Computed values

Task: estimate the DFT (PBE) result for cubic HfNiSi (space group F-43m).
Answer: Poisson's ratio (Hill average) 0.262, longitudinal speed of sound in a polycrystal 5.457 km/s, transverse speed of sound in a polycrystal 3.100 km/s and elastic Debye temperature 406.2 K

Q: What does rSCAN give for trigonal MnVAsP (space group P3m1) (remark: doubtful)?
A: The net moment is 0.48 μB/atom.

Q: What does LDA (VWN) give for trigonal Ge2As2O5 (space group P-3m1)?
A: The density of states within about 0.2 eV of the Fermi level is 0.059 states/eV per atom.

Task: estimate the DFT (PBEsol) result for monoclinic AgCu2Al3 (space group P2/m) (+0.75% [100]/[010] shear strain).
Answer: calculated band gap 0.00 eV

Task: estimate the GFN1-xTB (tight binding) result for monoclinic SiGe (space group C2/m).
Answer: shear modulus (Hill average) 39.51 GPa, Young's modulus (Hill average) 101.1 GPa, Poisson's ratio (Hill average) 0.280, Vickers hardness (empirical estimate) 5.966 GPa, longitudinal speed of sound in a polycrystal 5.981 km/s and transverse speed of sound in a polycrystal 3.307 km/s

Q: What does HSE06 hybrid DFT give for In2PAs (space group P3m1)?
A: The calculated band gap is 0.89 eV.

Q: What does GLLB-SC give for orthorhombic GeSiO4 (space group Pmn21)?
A: The hole mass (harmonic mean over directions) is 1.300 m_e.

Q: What does DFT-LDA give for trigonal ZrNbN2 (space group P3m1)?
A: The lattice constant a is 3.283 Å, the density is 6.443 g/cm³, the mean distance to the nearest neighbour is 2.024 Å and the shortest distance from Nb to another atom is 1.978 Å.